Q: What does RPBE at r²SCAN's lattice give for interstitial O in zinc-blende InP (F-43m) (charge 0, C1 but nearly Cs symmetry) (remark: the defect has a further local mode, which wasn't calculated)?
A: The bond length r(O–P) at the defect centre (64-site cell, one-point Brillouin-zone sampling) is 1.603 Å.